- PdIn2 (Fm-3m), (111) surface, 18.3 Å film: TM (remark: doubtful: it includes the strain energy of another functional's geometry) surface energy 0.99 J/m2
- Ag9Al2Sn (P4/mmm, no. 123), neutral interstitial C (C_i), 24-atom supercell, elemental reference states: r2SCAN+SOC (remark: doubtful: it includes the strain energy of another functional's geometry) formation energy 2.79 eV
- Ge5Si2C (Cmm2, no. 35), neutral Ge self-interstitial (Ge_i), 32 atoms per supercell: HSE03 density of states within about 0.4 eV of the Fermi level 0.199 states/eV per atom
- TaNbWRu (110) (F-43m, no. 216), 9.0 Å thin film: PET-MAD-S 1.6 (machine-learned potential) surface energy 2.89 J/m2
- YAuCuSi2, slab model of the (100) surface, roughly 10 Å in thickness, outermost Au sites occupied by Cd: HISS calculated band gap 0.00 eV
- Y6SiTe3S2 (C2/m, no. 12): PET-OMat-S (machine-learned potential) bulk modulus 67 GPa
- Ti5Sn2 (C2/m, no. 12), Nb-for-Ti substitution (Nb_Ti) (site 1 of 3), substitution level 1/20: MACE-MPA-0 (machine-learned potential) substitution energy 0.21 eV
- BaCaCdAs2 (010) (Cmc21, no. 36), 8.8 Å thin film: hybrid DFT (HSE06) calculated band gap 1.07 eV